Computed values

a free-standing (001) film of 8 cation layers cut from monoclinic (P21/c) Hf0.5Zr0.5O2, Hf and Zr in alternate planes, in-plane lattice relaxed, with areas as cut, bare by r2SCAN+rVV10 (remark: not checked against measurements; the k-mesh can miss a band edge) => EA (bulk band edge, higher-vacuum-level surface) 3.63 eV, electron affinity E_vac − EC (bulk EC, lower of the two faces' vacuum levels) 3.44 eV
free-standing (100) slab of monoclinic (P21/c) HfO2 with 6 cation layers, after adsorption of 1 NH3 per 27 Å² on each of the two surfaces by one-shot HSE06 on r2SCAN+rVV10 orbitals and geometries (remark: not checked against measurements; sensitive to the arrangement of H; the k-mesh can miss a band edge) => bulk-referenced electron affinity (average of the two surfaces) 0.83 eV
a free-standing (100) film of 8 cation layers cut from rock salt (Fm-3m) MgO, 2×2 cell, with 1 H2O taken up on each face per 35 Å² cell by r2SCAN+rVV10 (remark: not checked against measurements; sensitive to the arrangement of H; the k-mesh can miss a band edge) => bulk-referenced electron affinity (average of the two surfaces) -0.20 eV
a free-standing (001) film of 6 cation layers cut from α-PbO2-type (Pbcn) TiO2, indexed on a 4.5 × 5.5 × 4.9 Å cell, bare by one-shot HSE06 on r2SCAN+rVV10 orbitals and geometries (remark: not checked against measurements; one-shot gaps come out too wide in this compound; the k-mesh can miss a band edge) => bulk-referenced electron affinity (average of the two surfaces) 3.51 eV
a free-standing (111) film of 2 cation layers cut from cubic (Fm-3m) ZrO2, bare, held to its symmetry by r2SCAN+rVV10 (remark: not checked against measurements; keeps its phase only while its symmetry is held; the k-mesh can miss a band edge) => bulk-referenced electron affinity (average of the two surfaces) 3.14 eV
a free-standing (10-10) film of 6 cation layers cut from wurtzite (P63mc) GaN, 2×1 cell, with 5 H2O taken up on each face per 33 Å² cell by r2SCAN+rVV10 (remark: not checked against measurements; some molecules are loosely bound and turn easily; sensitive to the arrangement of H; the k-mesh can miss a band edge) => bulk-referenced electron affinity (average of the two surfaces) 4.68 eV
a free-standing (11-20) film of 10 cation layers cut from wurtzite (P63mc) AlN, with 3 HF taken up on each face per 27 Å² cell by one-shot HSE06 on r2SCAN+rVV10 orbitals and geometries (remark: not checked against measurements; sensitive to the arrangement of H; the k-mesh can miss a band edge) => bulk-referenced electron affinity (average of the two surfaces) 2.10 eV
a free-standing (100) film of 5 cation layers cut from rock salt (Fm-3m) ZnO, bare by one-shot HSE06 on r2SCAN+rVV10 orbitals and geometries (remark: not checked against measurements; the k-mesh can miss a band edge) => bulk-referenced electron affinity (average of the two surfaces) 3.52 eV